Calculations on cubic CuIn (Pm-3m, #221) with DFT-LDA yield a density of states within about 0.2 eV of the Fermi level of 0.386 states/eV per atom.